Calculated properties

HfSSe [Cm] by r2SCAN+D3(BJ) -> average interlayer distance d 6.069 angstrom
Mo2SeTe3 [Pm] by PBE+D3(BJ) -> average interlayer distance d 13.06 angstrom